Relaxed structures from a DFT study of the reaction O-H* + O-Al(iBu)2* → (O)2Al(iBu)* + isobutane (later ligand exchange; following O-H* + Al(iBu)3 → O-Al(iBu)2* + isobutane; the grafted Al is bonded to one O and one OH of the surface) on hydroxylated α-Al2O3(0001), with 15.3 bridging OH per nm²

They can include metastable forms, forms that only their symmetry keeps from distorting, and reference structures, such as a clean host or a free molecule. Many lattices were held, and may come from another functional. Learned potentials proposed many of the starting structures, and made any amorphous part.

A slab (50 Al, 4 C, 28 H and 84 O atoms), relaxed in r2SCAN+rVV10 with the first 35 atoms held:
166
Lattice="12.5758 0 0 -6.2879 10.891 0 0 0 25" pbc="T T F"
Al 0.001 0 6
Al 8.085 1.556 6
Al 3.594 3.112 6
Al -0.897 4.668 6
Al 7.187 6.224 6
Al 2.696 7.78 6
Al -1.796 9.335 6
O 11.002 0.59 6.137
O 1.299 1.069 6.137
O 3.871 1.453 6.137
O 6.511 2.146 6.137
O 9.383 2.625 6.137
O -0.621 3.009 6.137
O 2.019 3.702 6.137
O 4.892 4.181 6.137
O 7.464 4.565 6.137
O -2.472 5.258 6.137
O 0.401 5.737 6.137
O 2.972 6.121 6.137
O 5.612 6.814 6.137
O -4.091 7.293 6.137
O -1.519 7.677 6.137
O 1.121 8.369 6.137
O 3.994 8.848 6.137
O 6.565 9.233 6.137
O -3.37 9.925 6.137
O -0.498 10.404 6.137
O 2.074 10.788 6.137
Al 5.39 1.038 7.002
Al 0.899 2.594 7.002
Al 8.984 4.149 7.002
Al 4.492 5.705 7.002
Al 0.001 7.261 7.002
Al -4.49 8.817 7.002
Al 3.594 10.373 7.002
Al 2.694 0.521 7.279
Al 10.782 2.076 7.279
Al 6.288 3.633 7.278
Al 1.798 5.186 7.281
Al -2.695 6.74 7.279
Al 5.39 8.297 7.279
Al 0.9 9.854 7.275
O 4.28 0.066 8.283
O 6.788 0.558 8.281
O 9.602 0.933 8.272
O -0.215 1.622 8.278
O 2.297 2.114 8.276
O 5.106 2.486 8.279
O 7.867 3.179 8.278
O 10.379 3.672 8.277
O 0.614 4.041 8.274
O 3.377 4.734 8.277
O 5.889 5.227 8.275
O 8.698 5.599 8.278
O -1.118 6.293 8.28
O 1.396 6.785 8.275
O 4.209 7.155 8.276
O 6.973 7.845 8.281
O -3.093 8.335 8.279
O -0.287 8.713 8.274
O 2.481 9.402 8.277
O 4.994 9.894 8.277
O -4.772 10.266 8.277
Al 8.092 1.561 9.142
Al -1.797 9.33 9.135
Al 0.007 0.002 9.15
Al 3.59 3.114 9.152
Al -0.896 4.664 9.156
Al 7.186 6.22 9.155
Al 2.698 7.778 9.153
Al 5.386 1.044 9.606
Al 0.895 2.601 9.613
Al 8.979 4.156 9.609
Al 4.486 5.706 9.61
Al -0.005 7.249 9.601
Al -4.499 8.81 9.611
Al 3.607 10.368 9.598
O 8.377 0.135 10.44
O 0.203 5.616 10.443
O 1.286 8.276 10.446
O 11.187 0.477 10.461
O 1.11 0.965 10.462
O 3.869 1.674 10.462
O 6.695 2.029 10.469
O 9.193 2.523 10.461
O -0.628 3.23 10.463
O 2.203 3.592 10.464
O 4.706 4.073 10.459
O 7.458 4.788 10.461
O -2.292 5.145 10.465
O 2.964 6.345 10.453
O 5.798 6.701 10.463
O 8.304 7.183 10.47
O -1.514 7.911 10.479
O 3.798 8.738 10.461
O 6.562 9.457 10.463
O -3.187 9.823 10.453
O -0.675 10.296 10.483
Al 0.949 9.876 11.308
Al 2.687 0.527 11.384
Al 10.779 2.072 11.382
Al 6.285 3.633 11.387
Al 1.785 5.204 11.416
Al -2.683 6.723 11.416
Al 5.38 8.293 11.392
Al 12.549 0.016 11.718
Al 8.061 1.587 11.713
Al 3.568 3.143 11.715
Al -0.935 4.693 11.729
Al 7.161 6.247 11.724
Al 2.663 7.754 11.732
Al -1.848 9.359 11.682
O 6.958 0.402 12.605
H 4.807 0.627 12.631
O 9.594 1.093 12.56
O -0.429 1.536 12.623
O 2.451 1.995 12.603
H 0.319 2.16 12.643
O 5.11 2.646 12.563
O 7.654 3.092 12.628
O 10.523 3.541 12.607
O 0.61 4.208 12.573
O 3.153 4.644 12.619
O 6.038 5.108 12.606
O 8.696 5.765 12.57
O -1.307 6.22 12.607
O 1.509 6.676 12.56
O 4.216 7.316 12.552
O 6.757 7.77 12.624
O -2.962 8.238 12.584
H 7.507 8.39 12.635
O 2.255 9.309 12.59
O 5.126 9.779 12.598
H 3.028 9.902 12.634
O -4.77 10.44 12.566
O -2.204 10.865 12.624
H 8.41 3.706 12.652
H 3.871 5.295 12.689
O -0.309 8.875 12.69
Al 0.01 7.124 13.296
H 7.455 0.121 13.381
H 2.84 1.73 13.441
H -1.645 3.262 13.432
H 6.428 4.831 13.439
H -0.248 9.494 13.43
H 5.489 9.489 13.44
H 9.766 1.366 13.462
H 5.267 2.926 13.466
H 0.898 4.411 13.466
H 8.896 5.953 13.487
H 4.35 7.486 13.485
H -2.72 8.036 13.49
H -4.626 10.725 13.47
H 2.573 6.582 14.798
H 1.556 8.828 15.223
C -0.014 7.337 15.256
H -0.883 7.962 15.531
H -0.199 6.381 15.771
C 2.417 6.971 15.809
C 1.261 7.969 15.847
H 3.349 7.423 16.166
H 2.196 6.118 16.463
C 1.047 8.481 17.27
H 0.253 9.234 17.306
H 1.958 8.928 17.683
H 0.75 7.656 17.928

A slab (50 Al, 4 C, 28 H and 84 O atoms), relaxed in r2SCAN+rVV10 with the first 35 atoms held:
166
Lattice="12.5758 0 0 -6.2879 10.891 0 0 0 25" pbc="T T F"
Al 0.001 0 6
Al 8.085 1.556 6
Al 3.594 3.112 6
Al -0.897 4.668 6
Al 7.187 6.224 6
Al 2.696 7.78 6
Al -1.796 9.335 6
O 11.002 0.59 6.137
O 1.299 1.069 6.137
O 3.871 1.453 6.137
O 6.511 2.146 6.137
O 9.383 2.625 6.137
O -0.621 3.009 6.137
O 2.019 3.702 6.137
O 4.892 4.181 6.137
O 7.464 4.565 6.137
O -2.472 5.258 6.137
O 0.401 5.737 6.137
O 2.972 6.121 6.137
O 5.612 6.814 6.137
O -4.091 7.293 6.137
O -1.519 7.677 6.137
O 1.121 8.369 6.137
O 3.994 8.848 6.137
O 6.565 9.233 6.137
O -3.37 9.925 6.137
O -0.498 10.404 6.137
O 2.074 10.788 6.137
Al 5.39 1.038 7.002
Al 0.899 2.594 7.002
Al 8.984 4.149 7.002
Al 4.492 5.705 7.002
Al 0.001 7.261 7.002
Al -4.49 8.817 7.002
Al 3.594 10.373 7.002
Al 2.693 0.516 7.281
Al 10.778 2.072 7.281
Al 6.295 3.628 7.277
Al 1.794 5.19 7.271
Al -2.694 6.743 7.278
Al 5.394 8.299 7.277
Al 0.899 9.857 7.277
O 4.269 0.078 8.283
O 6.786 0.559 8.274
O 9.601 0.927 8.281
O -0.217 1.626 8.285
O 2.292 2.127 8.293
O 5.11 2.492 8.284
O 7.871 3.168 8.281
O 10.383 3.657 8.277
O 0.613 4.045 8.291
O 3.381 4.727 8.281
O 5.895 5.221 8.281
O 8.701 5.592 8.272
O -1.122 6.293 8.265
O 1.402 6.781 8.27
O 4.22 7.155 8.262
O 6.975 7.841 8.28
O -3.101 8.344 8.27
O -0.29 8.718 8.271
O 2.482 9.404 8.272
O 4.994 9.892 8.277
O -4.778 10.272 8.276
Al 3.606 3.11 9.144
Al 2.704 7.793 9.133
Al 8.089 1.541 9.162
Al -0.927 4.668 9.163
Al 7.212 6.221 9.156
Al -1.809 9.343 9.156
Al 6.288 10.887 9.154
Al 5.391 1.032 9.612
Al 0.876 2.595 9.607
Al 8.981 4.127 9.617
Al 4.536 5.705 9.579
Al -0.043 7.303 9.592
Al -4.486 8.799 9.612
Al 3.593 10.371 9.622
O -2.297 5.121 10.445
O 0.161 5.644 10.399
O 3.025 6.351 10.391
O -1.559 7.92 10.428
O 1.314 8.239 10.443
O 8.354 0.101 10.465
O 11.199 0.466 10.474
O 1.104 0.975 10.47
O 3.848 1.71 10.462
O 6.696 2.021 10.465
O 9.205 2.5 10.476
O -0.59 3.244 10.517
O 2.195 3.645 10.512
O 4.693 4.089 10.497
O 7.455 4.765 10.459
O 5.814 6.686 10.459
O 8.304 7.17 10.475
O 3.821 8.731 10.458
O 6.571 9.437 10.463
O -3.203 9.825 10.463
O -0.694 10.301 10.452
Al 1.748 5.322 11.08
Al 2.686 0.531 11.363
Al 10.803 2.07 11.411
Al 6.308 3.598 11.39
Al -2.653 6.723 11.431
Al 5.408 8.266 11.385
Al 0.878 9.806 11.421
Al 8.068 1.527 11.738
Al 3.598 3.145 11.731
Al 7.171 6.197 11.718
Al 2.695 7.785 11.724
Al -1.81 9.364 11.725
Al 6.275 10.846 11.726
Al -0.963 4.777 11.794
O 1.645 6.561 12.487
O 4.056 0.034 12.574
O 6.913 0.405 12.586
H 4.834 0.617 12.615
O 9.618 1.076 12.563
O 2.364 2.105 12.606
O 5.118 2.623 12.556
O 7.664 3.063 12.628
H 1.052 3.377 12.622
O -2 3.528 12.63
H 8.418 3.679 12.648
O 6.029 5.071 12.609
O 8.69 5.737 12.563
O -1.335 6.271 12.589
O 4.244 7.282 12.55
O 6.765 7.705 12.64
H -0.284 7.894 12.645
O -3.007 8.287 12.632
O -0.299 8.879 12.579
O 2.283 9.29 12.614
O 5.16 9.716 12.609
H 3.024 9.92 12.641
O -4.743 10.577 12.621
O -0.45 1.444 12.672
O 0.7 4.286 12.715
H 7.618 8.161 12.679
H 0.405 1.85 12.843
H 4.066 5.211 12.81
O 3.289 4.605 12.867
H -4.303 9.771 12.916
H 2.646 1.68 13.426
H 6.437 4.804 13.439
H -2.542 7.949 13.412
H 7.136 0.052 13.452
H 9.788 1.271 13.485
H 5.313 2.814 13.473
H -1.669 3.283 13.498
H 8.993 5.887 13.459
H 4.384 7.577 13.453
H 5.542 9.47 13.456
Al 1.817 5.354 13.695
H 2.585 8.002 14.782
H 4.06 5.994 15.387
C 1.975 5.448 15.623
C 2.941 7.778 15.794
H 2.088 4.427 16.016
C 3.205 6.29 16.022
H 3.84 8.375 15.985
H 1.082 5.858 16.113
H 2.164 8.128 16.483
C 3.617 6.042 17.47
H 3.858 4.989 17.639
H 4.491 6.639 17.749
H 2.798 6.311 18.146
